Calculated properties

formula & space group & theory & electron effective mass [m0] \\
\hline
LiGaS2 & No. 115 & DFT-PBEsol & 0.24 \\